Compound  Space group  System  Theory  E_surf [J/m2]
Pd₂AuSn₄  R3̄m  (0001) slab, 9.2 Å thin film  PBEsol  0.93